First-principles data

formula	system	theory	remark	core-level Sr 3d5/2 binding energy (from the vacuum level of the adsorbate-free surface, calibrated to one measured line) [eV]
(101) surface of α-cristobalite SiO2 with a single-silanol density of 4.9 nm⁻²	Sr atom (bonded to 10 C, and to 2 O of the surface) of intact adsorbed Sr(C5Me5)2, θ = 0.61 nm⁻²	r2SCAN ΔSCF on r2SCAN+rVV10 geometries	its lab check passed, but had no case like this; its calibration, in a metal, may not carry over; at best metastable, as a reacted form is lower	138.42